WC predicts that H8N2ClF (F-43m) (at 7.5 GPa) has an electron band mass of 0.43 mₑ. Experimentally, unstrained Y2S3 (δ, P21/m) has a density of 3.87 g/cm³. r²SCAN predicts that Y$_{2}$S$_{3}$ (#70) (biaxially strained by -2% in the (001) plane) has a length of lattice vector a of 7.795 Å, a unit-cell edge length b of 10.88 Å, a length of lattice vector c of 23.87 Å, a density of 3.597 g/cm3, a mean NN distance of 2.706 Å and a minimum first-shell distance around Y of 2.694 Å. r2SCAN-L gives Re$_{4}$Fe$_{2}$PtPd$_{3}$ (#99) (in the unit cell of Re$_{4}$Fe$_{2}$PtNi$_{3}$) an electronic DOS in a window of about ±0.2 eV centered on the Fermi energy of 0.854 states/eV per atom, an electron spin polarization in an energy window around E$_{F}$ of 5.96 % and a maximum site-projected spin moment of 1.759 μB. r²SCAN predicts that Sn$_{2}$BiScSe$_{2}$S$_{3}$ (#8) has an electron band mass of 0.23 mₑ. GGA-PBEsol gives LiZrPtIn (#129) an incompressibility of 101 GPa. GGA-PBEsol gives Ir2Pd2CoNi3Si4 (Fmm2) an electronic DOS in a window of about ±0.4 eV centered on the Fermi energy of 0.535 states/eV per atom. LDA predicts that SnIn$_{2}$Se$_{4}$ (#166) has a cell volume per atom of 24.9 Å^3/atom. HSE predicts that Fe$_{3}$Pt$_{4}$In (#47) (in the unit cell of Fe$_{3}$Pt$_{4}$Al) has an electronic DOS in a window of about ±0.2 eV centered on the Fermi energy of 0.265 states/eV per atom, an electron spin polarization in an energy window around E$_{F}$ of -29.15 % and a maximum site-projected spin moment of 3.489 μB. r²SCAN gives Nb5Ga2C3 (R-3m) (on the lattice of V5Ga2C3) a mean NN distance of 2.180 Å and a Nb-site bond distance averaged over the first neighbor shell of 2.086 Å. GGA-PBEsol gives VGaO$_{3}$ (#194) a ΔH$_{f}$ of -2.04 eV per atom. GGA-PBEsol predicts that Fe$_{3}$Ni$_{4}$Si (#139) has an electronic DOS in a window of about ±0.2 eV centered on the Fermi energy of 0.791 states/eV per atom, an electron spin polarization in an energy window around E$_{F}$ of -32.89 %, a shear modulus (VRH average) of 89.97 GPa, a polycrystalline Young's modulus (Hill) of 236.0 GPa, an elastic constant C$_{11}$ of 261.6 GPa and an elastic constant C$_{12}$ of 183.6 GPa. GGA-PBEsol predicts that Zr$_{3}$Ni$_{3}$Al$_{2}$Ga (#38) has a density of 6.842 g/cm3, a mean NN distance of 2.553 Å, a length of lattice vector a of 3.498 Å, a unit-cell edge length b of 11.69 Å, a length of lattice vector c of 6.805 Å and a mean distance between the nickel site and the 9 closest atoms of 2.623 Å. WC gives InCrO$_{2}$ (#12) an electronic DOS in a window of about ±0.4 eV centered on the Fermi energy of 0.213 states/eV per atom and a maximum site-projected spin moment of 2.622 μB. PET-MAD-S 1.6 (machine-learned potential) predicts that HgCdSeTe (P3m1) (-1.2% uniaxial strain along [1-100]) has an energy difference ΔE with respect to the unstrained lattice of 0.556 meV per atom and a uniaxial stress (+ tensile, − compressive) of -0.451 GPa. CHGNet 0.3.0 (machine-learned potential) predicts that Ba$_{2}$AuZn$_{2}$Sb$_{3}$ (#194) (at 0.5 GPa) has a cell volume per atom of 30.6 Å^3/atom. HSE predicts that NaAg$_{2}$AlF$_{6}$ (#225) has a ΔH$_{f}$ of -2.53 eV per atom.